methylated a-SiO2 representing SiOCH, with surface densities of 2.8 nm⁻² for Si-CH3 and 1.4 nm⁻² for OH, reaction O-[C3H9Si]* + Ru(acac)3 → O-Ru(acac)2* + [C3H9Si]acac (Ru(acac)3 = tris(acetylacetonato)ruthenium) at a full inhibitor layer of (dimethylamino)trimethylsilane (bound by SiMe3(NMe2) + H* → SiC3H9* + C2H7N; 0.7 per nm²), 1.45 nm² cell, gas at 10 Pa; transition-state theory on optB88-vdW//r2SCAN+rVV10 (remark: not checked against measurements; a higher saddle may lie on the way; crowded by its periodic images; from a constrained structure, not a true saddle; one patch of a glass that a learned potential made; the slab may have a lower form; with estimated vibrations); log10[k(250 °C)/s⁻¹] for the adsorbed precursor state reacting -17.1